tetragonal cesium manganese copper arsenide (CsMn2CuAs2) [P4/nmm]
functional: r2SCAN+rVV10
net spin moment: 0.00 Bohr magnetons per atom

La5Sn3I [P63/mcm]
functional: PBE
net spin moment: 0.19 Bohr magnetons per atom

Ca7UGe8 [Cmm2]
functional: r2SCAN
net spin moment: 0.00 Bohr magnetons per atom

cubic cesium thallium scandium chloride (CsTl2ScCl6) [F-43m]
functional: r2SCAN+rVV10
net spin moment: 0.00 Bohr magnetons per atom